DFT results

compound, symmetry, system, theory, remark, surface formation energy [J/m^2]
ZnSn2Sb2, No. 141, (112) slab, r²SCAN+rVV10, -, 0.63
Hf2TiNi9, R-3m, "(02-21) surface, no spin", r²SCAN, -, 2.45
Ni12Al11Si, P-3m1, "(10-10) surface, no spin", r²SCAN, -, 2.01
Ba3Ir2O9, R-3m, (10-14) surface, r²SCAN, -, 0.75
LaO(OH), No. 11, (001) slab, r²SCAN, -, 0.41
LiAlGeSe4, No. 82, (110) slab, r²SCAN, -, 0.50
ZrWO2N2, No. 4, (11-1) slab, r²SCAN, -, 1.16
Ca2MnRuO6, P21/c, (010) surface, r²SCAN, -, 1.35
Cs2SrCdI6, No. 14, (001) slab, r²SCAN+rVV10, -, 0.23
LiGaBr4, No. 14, (110) slab, r²SCAN+rVV10, -, 0.15
NaHgAs, No. 189, (10-11) slab, r²SCAN+rVV10, -, 0.45
K2Se2O7, No. 5, (001) slab, r²SCAN, -, 0.13
Ba3SrMg2Ir2O12, No. 224, (111) slab, r²SCAN, -, 1.25
Gd3Y13O24, No. 1, (1-31) slab, r²SCAN, -, 1.07
ZnVS3, C2221, (131) surface, r²SCAN+rVV10, may be polar, 0.24
Ni2B, No. 140, "(101) slab, no spin", r²SCAN, -, 2.51
Hg3P2, No. 166, (0001) slab, r²SCAN+rVV10, -, 0.23
TiMnH, No. 146, (11-23) slab, r²SCAN, -, 1.61
BaB5O4, Pmn21, (101) surface, r²SCAN, may be polar, 1.57
Fe13Sn3, No. 221, (210) slab, r²SCAN, -, 1.78
CaB2O4, No. 4, "(100) slab, another cut", r²SCAN, -, 0.85
Li2RuVO6, Pc, (110) surface, r²SCAN, may be polar, 1.04
MnRu3, No. 194, (0001) slab, r²SCAN, -, 2.41
rutile SnO2, P42/mnm, (100) surface, r²SCAN+rVV10, -, 1.70
CsAg, No. 221, (221) slab, r²SCAN, -, 0.19
ScRe2CoB3, No. 63, (001) slab, r²SCAN, -, 2.78
Ba4Mn2TiSbO11, I41md, (112) surface, r²SCAN, -, 0.87
Ti3Mn8Sn5, No. 221, (100) slab, r²SCAN, -, 1.15
CsTi3Bi3, No. 71, (001) slab, r²SCAN, -, 0.16
Ni18AlO38, No. 147, "(0001) slab, no spin", r²SCAN, -, 0.04
CsHgBi, No. 63, (110) slab, r²SCAN, -, 0.14
ScNiCuAl, No. 216, "(111) slab, no spin", r²SCAN, -, 1.68